Calculated properties

When Au6BBi2 [Fm-3m] is calculated with HSE06, the ΔH_f is 0.22 eV atom⁻¹.

We ran PET-OMat-S (machine-learned potential) on Mo3Ti3CN2 [P31m] and found that its ΔH_f is -0.78 eV atom⁻¹.

When SnZnAg2S3Te [Cm] (ordered Cm structure with 67% unlike-atom pairs) is calculated with r2SCAN, the ΔH_f is -0.39 eV atom⁻¹.

When AlIn3N2As2 [P3m1] is calculated with HSE06, the ΔH_f is 0.05 eV atom⁻¹.

We ran N12 on Co5Te8 [C2/m] (remark: doubtful: it includes the strain energy of another functional's geometry) and found that its ΔH_f is -0.30 eV atom⁻¹.

We ran optB86b-vdW on CrWB4 [P6/mmm] (remark: doubtful: it includes the strain energy of another functional's geometry) and found that its ΔH_f is -0.21 eV atom⁻¹.

We ran PBEsol on GaMoZr4 [P4/mcc] and found that its ΔH_f is -0.20 eV atom⁻¹.

We ran PET-OMat-S (machine-learned potential) on RhFe3Si4 [R3] and found that its ΔH_f is -0.55 eV atom⁻¹.

We ran LDA on Ni2GaSnAl [P21/m] (remark: doubtful: it includes the strain energy of another functional's geometry) and found that its ΔH_f is -0.38 eV atom⁻¹.

We ran r2SCAN on WSn2O6 [P42/mnm] and found that its ΔH_f is -1.87 eV atom⁻¹.

We ran r2SCAN on YSH [P-6m2] and found that its ΔH_f is -1.79 eV atom⁻¹.

When TiCoMnSi2 [I-4m2] is calculated with LDA, the ΔH_f is -0.52 eV atom⁻¹.